First-principles data

crystal; case; method; remark; result
α-cristobalite SiO2(101) surface with 4.9 single silanol groups per nm²; band of the C-H stretch of CH bonded to two C (5 modes per cell) at the reacting site after the step O-H* + SiPh(OMe)3 → O-SiPh(OMe)2* + MeOH, 1.6 nm² supercell; r²SCAN+rVV10; the product may have lower forms; "average interatomic distance in the bonds that stretch 1.086 angstrom; bond-projected interatomic force constant in Cartesian coordinates 32.1 eV/Å²"
H-passivated diamond(111) with a single H on each top-layer C; band of the symmetric Si-C stretch of CH3 bonded to Si (one mode per cell) at the reacting site after the step C-H* + SiMe3(NMe2) → C-SiMe3* + HNMe2, 0.9 nm² supercell; r²SCAN+rVV10; the product may have lower forms; "average interatomic distance in the bonds that stretch 1.897 angstrom; bond-projected interatomic force constant in Cartesian coordinates 12.7 eV/Å²; participation of the named motion in the band 78 %"
H/Si(001)-(2×1) (fully covered apart from the reacting sites); band of the symmetric C-H stretch of CH3 bonded to Ge (one mode per cell) at the reacting site after the step SiH3CH3(g) → SiH3* + CH3* (at neighbouring atoms of two dimers in one row (bare Ge and bare Ge)), 2.4 nm² supercell; GGA-PBEsol; the product may have lower forms; average interatomic distance in the bonds that stretch 1.101 angstrom
otherwise hydrogen-terminated Ge(110) surface; "band of the Si-Si stretch of SiH3 bonded to Si (mixed with the Ge-Si stretch of SiH2 bonded to Ge and Si; one mode per cell) at the reacting site after the step Si2H6(g) → Si2H5* + H* (at two bonded surface atoms (bare Ge and bare Ge)), 1.4 nm² supercell"; GGA-PBEsol; the product may have lower forms; average interatomic distance in the bonds that stretch 2.341 angstrom